- Ti4TaIr3 in I4/mmm: r²SCAN DOS within ~0.2 eV of EF 0.408 states/eV per atom
- W6IrNi in Pm-3: HSE06 DOS within ~0.2 eV of EF 0.909 states/eV per atom
- LaCu2Au in P4/mmm, on the lattice of LaPd2Au: PBEsol DOS within ~0.2 eV of EF 0.630 states/eV per atom, mean magnitude of the group velocity on the Fermi surface 4.561 10⁵ m/s
- Ba2Au in P-3m1: WC DOS within ~0.2 eV of EF 0.667 states/eV per atom, mean magnitude of the group velocity on the Fermi surface 5.004 10⁵ m/s, Drude plasma energy ħω_p averaged over directions 3.283 eV, ab-plane unscreened plasma frequency 3.173 eV, intraband plasma frequency ωp (E ∥ c) 3.494 eV, ρ × λ (directional average) 24.55 10⁻¹⁶ Ω m²
- TiCuB in Cmcm, ε_biax = -0.75% in the (001) plane: HSE06 DOS within ~0.2 eV of EF 0.264 states/eV per atom, E_strain 1.493 meV/atom, mean in-plane stress (negative in compression) -2.926 GPa
- MgLa2Y in P4mm: HSE06 DOS within ~0.2 eV of EF 1.035 states/eV per atom, mean magnitude of the group velocity on the Fermi surface 2.841 10⁵ m/s
- Ba2AuSb in P4/mmm: vdW-DF3-opt1 DOS within ~0.2 eV of EF 0.343 states/eV per atom, mean magnitude of the group velocity on the Fermi surface 4.950 10⁵ m/s
- ScTa2Al4 in I4/mmm: MS-B86bl DOS within ~0.2 eV of EF 0.393 states/eV per atom
- B2 VRu: GW (G₀W₀@PBEsol) DOS within ~0.2 eV of EF 1.681 states/eV per atom, mean magnitude of the group velocity on the Fermi surface 2.650 10⁵ m/s
- ScZrPd6 in P4/mmm: r²SCAN+SOC DOS within ~0.2 eV of EF 0.260 states/eV per atom
- Sn3Ge5 in P-4m2, -0.75% biaxial strain in the (110) plane: rSCAN DOS within ~0.2 eV of EF 0.029 states/eV per atom
- Mg3ZrIr4 in P4/mmm, constrained to the Mg3TaIr4 lattice: LAK DOS within ~0.2 eV of EF 0.327 states/eV per atom
- Y2NiZnSi2 in Pmm2: HSE06 DOS within ~0.2 eV of EF 0.406 states/eV per atom, isotropic shear modulus μ (Hill approximation) 56.39 GPa, Young's modulus (Voigt–Reuss–Hill average) 141.8 GPa, VRH Poisson's ratio 0.258, polycrystalline longitudinal elastic wave velocity vl 5.754 km s⁻¹, polycrystalline transverse sound velocity 3.288 km s⁻¹
- In5Sn in C2: PBEsol DOS within ~0.2 eV of EF 0.474 states/eV per atom, Drude plasma energy ħω_p averaged over directions 8.954 eV, ρ × λ (directional average) 8.121 10⁻¹⁶ Ω m²
- CoFe7 in Fm-3m: LDA DOS within ~0.2 eV of EF 1.516 states/eV per atom, maximum local spin moment 0.000 μB
- NbTaW2Si2 in Fmm2: HSE06 DOS within ~0.2 eV of EF 0.547 states/eV per atom, isotropic shear modulus μ (Hill approximation) 121.0 GPa, Young's modulus (Voigt–Reuss–Hill average) 314.4 GPa, VRH Poisson's ratio 0.299, polycrystalline longitudinal elastic wave velocity vl 5.753 km s⁻¹, polycrystalline transverse sound velocity 3.079 km s⁻¹
- Sn7C in P-43m, sheared by +1.5% between the [001] and [110] axes: PBEsol DOS within ~0.2 eV of EF 0.368 states/eV per atom, E_strain 0.392 meV/atom, shearing stress (τ) 0.300 GPa
- YAuSi in P63mc: OFR2 DOS within ~0.2 eV of EF 0.401 states/eV per atom
- PdNi3Ge2 in P4mm: PBEsol DOS within ~0.2 eV of EF 0.210 states/eV per atom, isotropic shear modulus μ (Hill approximation) 42.23 GPa, Young's modulus (Voigt–Reuss–Hill average) 117.7 GPa, C11 222.1 GPa, C12 171.8 GPa, C13 142.3 GPa
- SiSe2F5 in C2/m, sheared by +1.5% between the [100] and [010] axes: LDA DOS within ~0.2 eV of EF 0.128 states/eV per atom
- CoPdNi2In in P3m1: LDA DOS within ~0.2 eV of EF 1.367 states/eV per atom, degree of spin polarisation around EF -71.08 %, maximum local spin moment 1.755 μB
- MgHfPd2 in P4/mmm: OFR2 DOS within ~0.2 eV of EF 0.528 states/eV per atom, mean magnitude of the group velocity on the Fermi surface 6.208 10⁵ m/s
- MoTa2V3C3 in P3m1: r²SCAN DOS within ~0.2 eV of EF 0.430 states/eV per atom
- ZrAuAl in P63/mmc, uniaxial strain ε = -1.5% along [11-20]: LAK DOS within ~0.2 eV of EF 0.545 states/eV per atom
- NbC in Cmcm: LDA DOS within ~0.2 eV of EF 0.366 states/eV per atom, mean magnitude of the group velocity on the Fermi surface 5.403 10⁵ m/s
- TaCu3 in P4/mmm: N12-SX DOS within ~0.2 eV of EF 0.422 states/eV per atom, mean magnitude of the group velocity on the Fermi surface 7.113 10⁵ m/s
- Pd4CuIn3 in P4/mmm, on the lattice of Pd4CuAl3: WC DOS within ~0.2 eV of EF 0.307 states/eV per atom
- SrLaPd2 in P4/mmm: r²SCAN DOS within ~0.2 eV of EF 0.485 states/eV per atom, Drude plasma energy ħω_p averaged over directions 4.327 eV, ab-plane unscreened plasma frequency 4.393 eV, intraband plasma frequency ωp (E ∥ c) 4.192 eV, ρ × λ (directional average) 17.35 10⁻¹⁶ Ω m², ρ0λ within the basal plane 17.45 10⁻¹⁶ Ω m²
- LaPd4Zn in Cmmm, ε_biax = -3% in the (100) plane: r²SCAN DOS within ~0.2 eV of EF 0.317 states/eV per atom, E_strain 21.92 meV/atom, mean in-plane stress (negative in compression) -6.595 GPa
- ZrNiCuAl in P-3m1: r²SCAN DOS within ~0.2 eV of EF 0.479 states/eV per atom, relative energy E_rel (reference: F-43m structure) -6.81 meV/atom
- Ba2Sr2Pd in P4/mmm: PBEsol DOS within ~0.2 eV of EF 0.804 states/eV per atom, isotropic shear modulus μ (Hill approximation) 10.39 GPa, Young's modulus (Voigt–Reuss–Hill average) 26.34 GPa, C11 34.48 GPa, C12 11.00 GPa, C13 10.59 GPa
- ZnAgCu in I4mm: HSE06 DOS within ~0.2 eV of EF 0.247 states/eV per atom, mean magnitude of the group velocity on the Fermi surface 12.47 10⁵ m/s